First-principles data

host Zn-O bond close to the interface of an amorphous HfO₂ film on amorphous InGaZnO₄, 0.4 Å into the amorphous HfO2 from interface 1, total charge 0, reaction: among the atoms of Zn-O + HF, a step that breaks Ga-O, Ga-O, Zn-O, Zn-O, O-H, Hf-O and Hf-O and forms Zn-O, O-H and Hf-O by r²SCAN+rVV10 + transition-state theory with a kT/h prefactor (remark: one path at one site in one model; a more direct path may be much lower; more than one step, with one saddle converged; not checked against measurements) -> base-10 logarithm of the zero-point-corrected forward rate in s⁻¹ at 125 °C -9.8, base-10 logarithm of the zero-point-corrected forward rate in s⁻¹ at 400 °C -0.3, log10 of the ZPE-corrected reverse rate constant in s⁻¹ at 125 °C -11.7, log10 of the ZPE-corrected reverse rate constant in s⁻¹ at 400 °C -1.4
Si(001)/SiO₂ interface, model 2, Si dangling bond (backed by three Si, a model of the Pb1 centre) near the interface, 1.1 Å into the Si from interface 2, total charge -1, reaction: Si-H + H in a bond of the channel → bare Si + H2 by HISS + transition-state theory with a kT/h prefactor (remark: one path at one site in one model; the bonds that change differ from those named; the same calculation in HSE06 missed its lab check) -> base-10 logarithm of the zero-point-corrected forward rate in s⁻¹ at 125 °C 3.9, base-10 logarithm of the zero-point-corrected forward rate in s⁻¹ at 400 °C 7.8, log10 of the ZPE-corrected reverse rate constant in s⁻¹ at 125 °C 3.8, log10 of the ZPE-corrected reverse rate constant in s⁻¹ at 400 °C 7.7
an N vacancy near the interface of Si3N4 on Si(001), 0.1 Å into the Si from interface 1, total charge +2, reaction: H in the N vacancy → the vacancy + H on a nearby anion by HSE06 + transition-state theory with a kT/h prefactor (remark: one path at one site in one model; not checked against measurements) -> base-10 logarithm of the zero-point-corrected forward rate in s⁻¹ at 125 °C -16.4, base-10 logarithm of the zero-point-corrected forward rate in s⁻¹ at 400 °C -4.2
N3≡Ga• dangling bond near the SiO₂/GaN polar-face interfaces, 0.7 Å into the GaN from interface 1, the Ga face, (0001), of GaN against SiO2, total charge 0, reaction: Ga-H → bare Ga + H on a nearby anion by HSE06 + transition-state theory with a kT/h prefactor (remark: one path at one site in one model; not checked against measurements) -> base-10 logarithm of the zero-point-corrected forward rate in s⁻¹ at 125 °C -7.8, base-10 logarithm of the zero-point-corrected forward rate in s⁻¹ at 400 °C 0.9
a Si dangling bond (backed by two O and one Si) near the interface of SiO2 on Si0.75Ge0.25(110) strained to Si, 1.4 Å into the amorphous SiO2 from interface 1, total charge 0, reaction: Si-H → bare Si + H on a nearby anion by r²SCAN + transition-state theory with a kT/h prefactor (remark: one path at one site in one model; the same calculation in HSE06 missed its lab check) -> base-10 logarithm of the zero-point-corrected forward rate in s⁻¹ at 125 °C -29.0, base-10 logarithm of the zero-point-corrected forward rate in s⁻¹ at 400 °C -11.6, log10 of the ZPE-corrected reverse rate constant in s⁻¹ at 125 °C 4.3, log10 of the ZPE-corrected reverse rate constant in s⁻¹ at 400 °C 8.1
missing O atom near the interface of an Al₂O₃ film on Si(001), 0.2 Å into the amorphous Al2O3 from interface 1, the upper (001) face of Si against Al2O3, total charge 0, reaction: among the atoms of the O vacancy + H2, a step that breaks Si-Si, Al-O, O-Al, O-Al and H-H and forms Si-H, Si-H, Si-H and Al-H by RPBE + transition-state theory with a kT/h prefactor (remark: one path at one site in one model; a more direct path may be much lower; not checked against measurements) -> base-10 logarithm of the zero-point-corrected forward rate in s⁻¹ at 125 °C -8.1, base-10 logarithm of the zero-point-corrected forward rate in s⁻¹ at 400 °C 0.7, log10 of the ZPE-corrected reverse rate constant in s⁻¹ at 125 °C 0.4, log10 of the ZPE-corrected reverse rate constant in s⁻¹ at 400 °C 5.7
Al dangling bond (backed by three N) near the interface of Si₃N₄ on the polar faces of Al₀.₂₅Ga₀.₇₅N, 0.7 Å into the Al0.25Ga0.75N from interface 1, the metal face, (0001), of Al0.25Ga0.75N against Si3N4, total charge 0, reaction: Al-H + H′2 → Al-H′ + HH′ by HSE06 + transition-state theory with a kT/h prefactor (remark: one path at one site in one model; more than one step, with one saddle converged; not checked against measurements) -> base-10 logarithm of the zero-point-corrected forward rate in s⁻¹ at 125 °C 2.0, base-10 logarithm of the zero-point-corrected forward rate in s⁻¹ at 400 °C 6.7, log10 of the ZPE-corrected reverse rate constant in s⁻¹ at 125 °C 2.0, log10 of the ZPE-corrected reverse rate constant in s⁻¹ at 400 °C 6.7
a regular O atom near the interface of amorphous Al2O3 on bixbyite In2O3(001), 5.1 Å into the amorphous Al2O3 from interface 2, total charge +1, reaction: O-H → H on another O, sought towards the channel's middle by HSE06 + transition-state theory with a kT/h prefactor (remark: one path at one site in one model; the reactants have a lower arrangement; not checked against measurements) -> base-10 logarithm of the zero-point-corrected forward rate in s⁻¹ at 125 °C 8.5, base-10 logarithm of the zero-point-corrected forward rate in s⁻¹ at 400 °C 10.5
a Si dangling bond (backed by two Si and one Ge) near the interface of HfO2/SiO2 on Si0.75Ge0.25(001) strained to Si, 0.4 Å into the Si0.75Ge0.25 from interface 1, the upper (001) face of Si0.75Ge0.25 against SiO2, total charge +1, reaction: Si-H + H in a bond of the channel → bare Si + H2 by HISS + transition-state theory with a kT/h prefactor (remark: one path at one site in one model; the reactants have a lower arrangement; the same calculation in HSE06 missed its lab check) -> base-10 logarithm of the zero-point-corrected forward rate in s⁻¹ at 125 °C 1.2, base-10 logarithm of the zero-point-corrected forward rate in s⁻¹ at 400 °C 6.2
a regular Si-Si bond near the interface of Si4O5N2 on Si(001), 1.0 Å into the Si from interface 1, total charge 0, reaction: among the atoms of Si-Si + HCl, a step that breaks Si-Si and Cl-H and forms Si-H, Si-Cl and Si-H by r²SCAN + transition-state theory with a kT/h prefactor (remark: one path at one site in one model; a more direct path may be much lower; not checked against measurements) -> base-10 logarithm of the zero-point-corrected forward rate in s⁻¹ at 125 °C 0.7, base-10 logarithm of the zero-point-corrected forward rate in s⁻¹ at 400 °C 5.9, log10 of the ZPE-corrected reverse rate constant in s⁻¹ at 125 °C 3.5, log10 of the ZPE-corrected reverse rate constant in s⁻¹ at 400 °C 7.6
a regular Zn-O bond near the interface of amorphous HfO2 on amorphous InGaZn4O7, 0.2 Å into the amorphous HfO2 from interface 1, total charge 0, reaction: among the atoms of Zn-O + HF, a step that breaks Zn-O, Zn-O, Hf-O, Hf-F, Hf-O, Hf-O, Hf-F, Hf-O and O-H and forms Ga-O, Hf-O, Hf-O, Hf-O, Hf-F, Hf-F and O-H by r²SCAN+rVV10 + transition-state theory with a kT/h prefactor (remark: one path at one site in one model; a more direct path may be much lower; not checked against measurements) -> base-10 logarithm of the zero-point-corrected forward rate in s⁻¹ at 125 °C -8.0, base-10 logarithm of the zero-point-corrected forward rate in s⁻¹ at 400 °C 0.8, log10 of the ZPE-corrected reverse rate constant in s⁻¹ at 125 °C -2.7, log10 of the ZPE-corrected reverse rate constant in s⁻¹ at 400 °C 3.9
•C≡Si_3 centre near the polar-face 4H-SiC/SiO₂ interface, 0.8 Å into the 4H-SiC from interface 2, the C face, (000-1), of 4H-SiC against SiO2, total charge 0, reaction: C• + HF → C-F + H by r²SCAN+rVV10 + transition-state theory with a kT/h prefactor (remark: one path at one site in one model; not checked against measurements) -> base-10 logarithm of the zero-point-corrected forward rate in s⁻¹ at 125 °C -18.0, base-10 logarithm of the zero-point-corrected forward rate in s⁻¹ at 400 °C -5.1, log10 of the ZPE-corrected reverse rate constant in s⁻¹ at 125 °C 3.4, log10 of the ZPE-corrected reverse rate constant in s⁻¹ at 400 °C 7.5
O vacancy near the amorphous HfO₂/amorphous In₃GaZn₂O₈ interface, 1.2 Å into the amorphous In3GaZn2O8 from interface 1, total charge 0, reaction: the O vacancy + H2 → 2 H on its cations by r²SCAN + transition-state theory with a kT/h prefactor (remark: one path at one site in one model; not checked against measurements) -> base-10 logarithm of the zero-point-corrected forward rate in s⁻¹ at 125 °C -1.4, base-10 logarithm of the zero-point-corrected forward rate in s⁻¹ at 400 °C 4.7, log10 of the ZPE-corrected reverse rate constant in s⁻¹ at 125 °C -6.9, log10 of the ZPE-corrected reverse rate constant in s⁻¹ at 400 °C 1.4
an O vacancy near the interface of amorphous SiO2 on amorphous InGaZnO4 (model 2), 5.4 Å into the amorphous SiO2 from interface 1, total charge 0, reaction: Si-Si + H2S → Si-SH + H-Si by HSE06 + transition-state theory with a kT/h prefactor (remark: one path at one site in one model; an end point may not be fully relaxed; not checked against measurements) -> base-10 logarithm of the zero-point-corrected forward rate in s⁻¹ at 125 °C -13.7, base-10 logarithm of the zero-point-corrected forward rate in s⁻¹ at 400 °C -2.6, log10 of the ZPE-corrected reverse rate constant in s⁻¹ at 125 °C -8.5, log10 of the ZPE-corrected reverse rate constant in s⁻¹ at 400 °C 0.5
regular Si-O bond near the interface of SiO2 on Si0.5Ge0.5(001) strained to Si, 0.6 Å into the Si0.5Ge0.5 from interface 1, total charge 0, reaction: Si-O + H2 → Si-H + H-O by RPBE + transition-state theory with a kT/h prefactor (remark: one path at one site in one model; the reactants have a lower arrangement; not checked against measurements) -> base-10 logarithm of the zero-point-corrected forward rate in s⁻¹ at 125 °C -14.8, base-10 logarithm of the zero-point-corrected forward rate in s⁻¹ at 400 °C -3.3
O vacancy near the amorphous Al₂O₃/amorphous InGaZn₄O₇ interface, 1.0 Å into the amorphous InGaZn4O7 from interface 1, total charge +2, reaction: H in the O vacancy + H on a nearby anion → the vacancy + H2 by HSE06 + transition-state theory with a kT/h prefactor (remark: one path at one site in one model; not checked against measurements) -> base-10 logarithm of the zero-point-corrected forward rate in s⁻¹ at 125 °C 3.0, base-10 logarithm of the zero-point-corrected forward rate in s⁻¹ at 400 °C 7.3, log10 of the ZPE-corrected reverse rate constant in s⁻¹ at 125 °C 4.9, log10 of the ZPE-corrected reverse rate constant in s⁻¹ at 400 °C 8.4